First-principles data

second transition state in the aqueous cleavage of the Zr-O bond of Zr(OH)3-OZr(OH)3 (a cluster model of ZrO2) by two HF, 3 further explicit waters, etchant at 1 mol/L, its parts already together, a path on which the metal first binds the new group; at this point: H transfer by ωB97M-V/SMD//B3LYP-D4 (remark: the vibrations don't confirm a saddle) -> Wiberg bond index (WBI) for the Zr-O bond to the departing group 0.70, IAO-derived charge of the zirconium center 1.78 e, leaving O atom charge (IAO) -0.82 e
second transition state in the aqueous cleavage of the Zr-O bond of ZrF3-OSi(OH)3 (a cluster model of a silicate of Zr) by F⁻, 3 further explicit waters, etchant at 1 mol/L, a path on which the metal first binds the new group; at this point: 2 H transfers by ωB97M-V/SMD//B3LYP-D4 -> Wiberg bond index (WBI) for the Zr-O bond to the departing group 0.37, IAO-derived charge of the zirconium center 1.85 e, leaving O atom charge (IAO) -0.94 e
the second transition state in the aqueous cleavage of the Zr-O bond of Zr(OH)3-OZr(OH)3 (a cluster model of ZrO2) by HF2⁻, 6 further explicit waters, etchant at 1 mol/L, a path on which the metal first binds the new group; at this point: Zr-F forms by ωB97M-V/SMD//B3LYP-D4 -> Wiberg bond index (WBI) for the Zr-O bond to the departing group 0.52, IAO-derived charge of the zirconium center 1.77 e, leaving O atom charge (IAO) -0.83 e, Wiberg bond index of the forming Zr–F bond 0.12
TS3 for Zr–O bond cleavage in Zr(OH)₃-OZr(OH)₃ (ZrO₂ cluster model) by aqueous HF₂⁻, 4 further explicit waters, etchant at 1 mol/L, a path on which the metal first binds the new group; at this point: Zr-O forms and Zr-O breaks by ωB97M-V/SMD//B3LYP-D4 -> Wiberg bond index (WBI) for the Zr-O bond to the departing group 0.08, IAO-derived charge of the zirconium center 1.78 e, leaving O atom charge (IAO) -0.85 e, Wiberg bond index of the forming Zr–O bond 0.27
second intermediate in the aqueous cleavage of the Zr-O bond of ZrF3-OSi(OH)3 (a cluster model of a silicate of Zr) by H3PO4, 3 further explicit waters, etchant at 1 mol/L, a path on which the metal first binds the new group; at this point: with the bond whole and a new group other than water on the metal by ωB97M-V/SMD//B3LYP-D4 -> Wiberg bond index (WBI) for the Zr-O bond to the departing group 0.30, IAO-derived charge of the zirconium center 1.89 e, leaving O atom charge (IAO) -0.86 e
first intermediate in the aqueous cleavage of the Zr-O bond of ZrF3-OSi(OH)3 (a cluster model of a silicate of Zr) by HF with H3O⁺, 3 further explicit waters, etchant at 1 mol/L, its parts already together, a path on which the metal first binds the new group; at this point: with the bond whole and a new group other than water on the metal by ωB97M-V/SMD//B3LYP-D4 -> Wiberg bond index (WBI) for the Zr-O bond to the departing group 0.76, IAO-derived charge of the zirconium center 1.87 e, leaving O atom charge (IAO) -0.94 e
second transition state in the aqueous cleavage of the Zr-O bond of ZrF3-OSi(OH)3 (a cluster model of a silicate of Zr) by HF2⁻, 3 further explicit waters, etchant at 1 mol/L, a path on which the metal first binds the new group; at this point: Zr-F forms and H transfer by ωB97M-V/SMD//B3LYP-D4 -> Wiberg bond index (WBI) for the Zr-O bond to the departing group 0.67, IAO-derived charge of the zirconium center 1.85 e, leaving O atom charge (IAO) -0.99 e, Wiberg bond index of the forming Zr–F bond 0.10